Computed values

ordered Ta$_{0.75}$Nb$_{0.25}$Se$_{2}$ (R3m) was studied in r2SCAN+D3(BJ) (remark: doubtful: the cell and its end members may not have kept one structure), where its energy of mixing from TaSe2 and NbSe2 in the R3m structure equals -5.237 meV/atom.